One Ar atom in glassy Sc₂O₃ (most stable site in a single supercell, center 2.06 Å from the nearest unperturbed host atom, shortest guest–host distance d(Ar–O) = 2.53 Å) was studied in r2SCAN on r2SCAN+rVV10 geometries (remark: not checked against measurements; a learned potential made the glass; bonds of the glass change), where its E(host + dissolved gas) − E(host) − E(free gas) equals 2.63 eV.